Simulation summary

compound & symmetry & theory & result \\
\hline
Cu2 Ga8 Pd1 & #12 & r²SCAN & interband ε2 (0.5 eV) 167; interband ε2 (0.75 eV) 112; interband ε2 (1 eV) 78; interband ε2 (1.25 eV) 52; interband ε2 (1.5 eV) 38; interband ε2 (2 eV) 27 \\
Ba1 Cd1 O1 Te1 & #186 & r2SCAN+rVV10 & electron mass (in the ab plane) 0.20 m_e; electron mass (along c) 0.31 m_e \\